First-principles data

When cesium dichlorobromide in No. 194 (biaxial ε∥ = +1%, (0001) plane) is calculated with r2SCAN (remark: doubtful), the hole conductivity effective mass (directional harmonic mean) is 2.299 m0. We ran rVV10 on C6H18Cr2N12 in No. 148 (uniaxially strained by +1.6% along [1-100]) (remark: doubtful) and found that its hole conductivity effective mass (directional harmonic mean) is 6.941 m0.